Calculations on a surface Mg atom (bonded to H and 5 O; level with the adsorbate-free surface's top heavy atom; one of 2 alike) beside intact adsorbed SiH3(NMe2) on clean (100)-oriented MgO surface (coverage 0.71 per nm²) with r2SCAN+rVV10 yield a bond distance R(Mg–H) of 2.01 Å, a minimum bond distance r$_{min}$(Mg–O) of 2.03 Å and a largest bond length d(Mg–O) of 2.20 Å.